We ran r²SCAN+rVV10 on BaSr$_{3}$Pt (Cmc2$_{1}$, no. 36) and found that its layer exfoliation energy is 46.1 meV Å⁻², its E$_{exfol}$/atom is 283 meV per atom, its single-layer electronic density of states at the Fermi energy is 0.77 per eV per atom, its monolayer WF is 2.47 eV and its single-layer thickness (outermost atoms, center to center) is 5.13 Å.
When a substitutionally disordered alloy of Pb$_{0.238}$Ti$_{0.762}$O$_{2}$ (P4$_{2}$/mnm, no. 136) is calculated with r²SCAN, the V/N is 11.3 Å³/atom.
When a (001)-oriented surface of Y$_{3}$AlC$_{3}$ (Pmma, no. 51) (Al-terminated, with Al beneath) is calculated with r²SCAN+rVV10, the work function Φ is 4.39 eV.
When a N vacancy in Zr$_{3}$O$_{3}$N$_{2}$ (Cmcm, no. 63) (in the growth that favours it most) is calculated with r²SCAN with HSE06 band edges, the defect formation energy ΔH$_{D}$,q (q = +3, E$_{F}$ = E$_{V}$) is -3.99 eV, the defect formation energy ΔH$_{D}$,q (q = +2, E$_{F}$ = E$_{V}$) is -2.34 eV and the defect formation energy ΔH$_{D}$,q (q = +1, E$_{F}$ = E$_{V}$) is -0.15 eV.
We ran HSE06 on Ca on Y's site next to Ge on Y's site in cubic Y2O3 (Ia-3) (remark: some electrons of Ca_Y–Ge_Y(-3) may be the host's own) and found that its total magnetic moment in charge state -3 is 1 μB.
When a substitutionally disordered alloy of Co$_{0.25}$Zn$_{0.75}$Pt (P4/mmm, no. 123) is calculated with r²SCAN, the E$_{f}$ is -0.49 eV atom⁻¹.
We ran r²SCAN on a (010)-oriented surface of MgMo$_{3}$S$_{4}$ (P-1, no. 2) (S-terminated, with S and Mg beneath, from the bulk band edges) and found that its electron affinity χ is 3.53 eV.
When a substitutionally disordered alloy of Co$_{2}$Fe$_{0.25}$Zr$_{0.75}$Al (Fm-3m, no. 225) is calculated with r²SCAN, the mean magnitude of m$_{s}$(Co) inside atomic spheres is 0.95 μB, the mean magnitude of m$_{s}$(Zr) inside atomic spheres is 0.20 μB, the mean magnitude of m$_{s}$(Fe) inside atomic spheres is 2.96 μB and the mean magnitude of m$_{s}$(Al) inside atomic spheres is 0.05 μB.
When a random alloy of BaMo0.25Nb0.75O3 (Pm-3m) is calculated with r²SCAN+U, the mean magnitude of m$_{s}$(Nb) inside atomic spheres is 0.09 μB and the mean magnitude of m$_{s}$(Mo) inside atomic spheres is 1.54 μB.
When a (10-11)-oriented surface of CdGaSbS (R3m, no. 160) (Cd-terminated, with Sb beneath and, on the other side, S-terminated, with Ga beneath) is calculated with r²SCAN+rVV10, the surface energy γ̄ (mean of top and bottom surfaces) is 0.77 J m-2 and the azimuthally averaged mean surface stress (tensile > 0) is -0.1 N/m.
We ran r²SCAN on a (0001)-oriented surface of NdAuSb (P6$_{3}$/mmc, no. 194) (terminated by a half layer of Nd, with Sb beneath) and found that its specific surface energy is 1.08 J m-2.
We ran r²SCAN with HSE06 band edges on Mg vacancy in Ca4MgSi2N6 (Fddd) (in the growth that favours it most) and found that its midgap formation energy is 2.05 eV.
We ran r²SCAN on a (110)-oriented surface of AgZnPS$_{4}$ (Pna2$_{1}$, no. 33) (S-terminated, with AgS beneath, from the bulk band edges) and found that its electron affinity χ is 4.09 eV.
When a (001)-oriented surface of BaIn$_{2}$O$_{4}$ (P2$_{1}$/c, no. 14) (O-terminated, with BaIn$_{2}$O$_{2}$ beneath, from the bulk band edges) is calculated with HSE06, the electron affinity χ is 3.48 eV.
We ran HSE06 on a pair made of a substitutional Al impurity at the Hf site and a H interstitial in monoclinic HfO$_{2}$ (remark: the host may rearrange around Al_Hf(+1)) and found that its complex binding energy for Fermi level at the host's own trapped hole's level (positive = bound) is 0.04 eV.
We ran r²SCAN on a (100)-oriented surface of Ca$_{2}$ZrSi$_{4}$O$_{12}$ (P2$_{1}$/m, no. 11) (Ca-terminated, with 4 O, 4 Si, 2 O, O, O, 4 O and Ca$_{2}$Zr$_{2}$ beneath) and found that its specific surface energy is 1.05 J m-2.